InGa2Al3P6 (No. 6), Si on the Ga site (site 2 of 2), 1 out of 4 by PET-OMAD-S (machine-learned potential) => substitution energy 0.55 eV